First-principles data

Within PET-MAD-S 1.6 (machine-learned potential), CuZr3P (space group #63) is found to have a bulk modulus of 121 GPa.
ZnCuAs (space group #186) was studied in SevenNet-0 (machine-learned potential), where its bulk modulus equals 67 GPa.
Hf4C3S (space group Cmmm) was studied in DFT-r2SCAN, where its bulk modulus equals 221 GPa.
Within MACE-MPA-0 (machine-learned potential), BiInK2Br6 (space group #146) is found to have a bulk modulus of 15 GPa.
NiFeCaSi2 (space group #119) was studied in MACE-MPA-0 (machine-learned potential), where its bulk modulus equals 103 GPa.
Within DFT-r2SCAN, RbSbF4 (space group #5) (using the CsSbF4 cell parameters) is found to have a bulk modulus of 5 GPa.
CdBeGe2As4 (space group #82) was studied in MACE-MPA-0 (machine-learned potential), where its bulk modulus equals 63 GPa.
ZnMg2GeO4 (space group #12) was studied in DFT-PBEsol, where its bulk modulus equals 152 GPa.